First-principles data

## CH3N(CH3)CH2CH2NCH2 adsorbed on Al-terminated Ni2Al3(10-11)
r2SCAN+rVV10//rev-vdW-DF2 results
remark: the same calculation in rev-vdW-DF2 missed its lab check on binding energies
G_ads (harmonic), 10 Pa, 200 °C: -1.74 eV
G_ads (harmonic), 10 Pa, 300 °C: -1.42 eV
G_ads (harmonic), 10 Pa, 400 °C: -1.09 eV

## Cu(hfac)(vtms) adsorbed on Al/Cu-terminated θ-CuAl2(101), hfac: hexafluoroacetylacetonate, vtms: vinyltrimethylsilane, SiC5H12
r2SCAN+rVV10//rev-vdW-DF2 results
remark: the same calculation in rev-vdW-DF2 missed its lab check on binding energies; some starts fell apart, so it may be short-lived
G_ads (harmonic), 10 Pa, 200 °C: -1.05 eV
G_ads (harmonic), 10 Pa, 300 °C: -0.75 eV
G_ads (harmonic), 10 Pa, 400 °C: -0.46 eV

## adsorbed AlH2(CH3) on Al/Ru-terminated RuAl(110)
rev-vdW-DF2 results
remark: this method missed its lab check on binding energies; a bond is so stretched that an adsorbate may be little more than its pieces
G_ads (harmonic), 10 Pa, 200 °C: -2.72 eV
G_ads (harmonic), 10 Pa, 300 °C: -2.48 eV
G_ads (harmonic), 10 Pa, 400 °C: -2.24 eV

## CH3OH adsorbate on the Si termination of HfSi(210) (axis convention b < c < a)
RPBE//rev-vdW-DF2 results
remark: the same calculation in rev-vdW-DF2 missed its lab check on binding energies
G_ads (harmonic), 10 Pa, 200 °C: 0.58 eV
G_ads (harmonic), 10 Pa, 300 °C: 0.81 eV
G_ads (harmonic), 10 Pa, 400 °C: 1.04 eV

## AlCpI2 adsorbed on Al-terminated NiAl(100)
RPBE//rev-vdW-DF2 results
remark: the same calculation in rev-vdW-DF2 missed its lab check on binding energies; an adsorbate's ring lies on the surface, and has nearly left its metal
G_ads (harmonic), 10 Pa, 200 °C: -0.31 eV
G_ads (harmonic), 10 Pa, 300 °C: 0.01 eV
G_ads (harmonic), 10 Pa, 400 °C: 0.33 eV

## MoO2I2(ads) on the mixed Mo–Si termination of tetragonal MoSi2(110)
optB88-vdW//rev-vdW-DF2 results
remark: the same calculation in rev-vdW-DF2 missed its lab check on binding energies
G_ads (harmonic), 10 Pa, 200 °C: -2.99 eV
G_ads (harmonic), 10 Pa, 300 °C: -2.70 eV
G_ads (harmonic), 10 Pa, 400 °C: -2.41 eV

## surface-bound SiH2I2 on silicon-terminated Mo5Si3(110)
r2SCAN+rVV10//rev-vdW-DF2 results
remark: the same calculation in rev-vdW-DF2 missed its lab check on binding energies; some starts fell apart, so it may be short-lived
G_ads (harmonic), 10 Pa, 200 °C: -0.74 eV
G_ads (harmonic), 10 Pa, 300 °C: -0.46 eV
G_ads (harmonic), 10 Pa, 400 °C: -0.19 eV

## Al(CH3CH(CH2)CH3)2Cp adsorbed on Al-terminated D023-ZrAl3(110)
rev-vdW-DF2 results
remark: this method missed its lab check on binding energies; some starts fell apart, so it may be short-lived
G_ads (harmonic), 10 Pa, 200 °C: 0.10 eV
G_ads (harmonic), 10 Pa, 300 °C: 0.40 eV
G_ads (harmonic), 10 Pa, 400 °C: 0.70 eV